Calculated properties

| formula | symmetry | system | functional | d_min(Hf–O), q = +2 [Å] | magnitude of the Hf displacement from its lattice site for defect charge +2 [Å] |
|---|---|---|---|---|---|
| Zn2SnO4 | P4122 | Hf on Zn's site, on the 4a site with 6 O neighbours at a mean 2.13 Å | DD-RSH-CAM | 2.02 | 0.04 |